With an independent-particle absorption spectrum (r²SCAN, shifted to HSE06's gap), we obtain for triclinic Pr<sub>3</sub>Re<sub>2</sub>O<sub>9</sub> [P-1] (gap: HSE06, wavelength: 589, thickness: 500) (remark: 4f levels left out) a computed absorption onset relative to the band gap of 0.11 eV, a 589 nm refractive index of 2.59 and a birefringence Δn at 589 nm of 0.603.
Calculations on tetragonal ErZnAsSe [P4/nmm] with DFT (r2SCAN) (remark: 4f levels left out) yield a computed E<sub>gap</sub> of 0.00 eV.
With r²SCAN+rVV10, we obtain for B6As [R-3m] a mass per unit volume of 3.61 g/cm3, an energy relative to the most stable decomposition products of -178 meV per atom and a cohesive energy per atom of 6.05 eV atom⁻¹. In the lab, it shows a density of 3.58 g/cm³ (rhombohedral).
With r²SCAN+D4, we obtain for a (10-11) slab of trigonal SbTe<sub>2</sub> [P-3m1] (remark: perhaps lowered by a distortion) a surface energy σ of 0.20 J/m^2.
Calculations on monoclinic Mg<sub>2</sub>SbN<sub>3</sub> [C2/m] (non-spin-polarized) with DFT (r2SCAN) yield a mass per unit volume of 5.49 g/cm3 and a cohesive energy per atom of 3.92 eV atom⁻¹.
Calculations on tetragonal Ho<sub>2</sub>NiAl<sub>8</sub> [P4/mmm] with DFT (r2SCAN) yield a volume of 17.6 Å³/atom.
With DFT-PBEsol, we obtain for Mn3CoSi4 [R3] an average surface energy of the equilibrium crystal shape of 2.531 J/m^2, a flatness of the Wulff polyhedron of 1, an elongation of the equilibrium morphology of 1.01, a sphericity of the equilibrium crystal shape of 0.96 and an E<sub>f</sub> of a 5 nm nanoparticle of -0.342 eV atom⁻¹.
Calculations on the (010) surface of Cs2CdSe2 [Ibam] with band alignment in G0W0 (on r²SCAN's bands) yield an IP (G0W0) of 4.82 eV.
With DFT (r2SCAN), we obtain for orthorhombic Ni<sub>2</sub>SnP [Pnma] a formation energy of -0.40 eV atom⁻¹.
Calculations on the (101) surface of SrAg2Au4 [I4/mmm] with DFT (r2SCAN) yield a work function Φ of 3.04 eV.
With DFT (r2SCAN), we obtain for rhombohedral Mg<sub>3</sub>Rh<sub>3</sub>Sb [R-3m] a formation energy of -0.57 eV atom⁻¹.
Calculations on cubic AlV<sub>4</sub>Te<sub>8</sub> [F-43m] with r²SCAN+rVV10 yield a magnetic moment of 0.54 Bohr magnetons per atom.